Computed values

Within DFT-LDA, Ag₄SO (P4̄3m) is found to have an enthalpy of mixing ΔH_mix from the Pn3̄m end members Ag₂O and Ag₂S of -16.86 meV/atom.
Ag8SO3 (F-43m) was studied in DFT (PBEsol) (remark: doubtful: the cell and its end members may not have kept one structure), where its enthalpy of mixing ΔH_mix from the Pn3̄m end members Ag₂O and Ag₂S equals 26.69 meV/atom.